[MACE-MPA-0 (machine-learned potential)] Na5Li3O4 (P-43m): V/N = 12.6 Å³ per atom
[DFT (PBE)] Pd₂Pt (I4/mmm), (001)-oriented surface, 5.9 Å film: mean density of states in a window of roughly ±0.2 eV centred on E_F = 2.267 states/eV per atom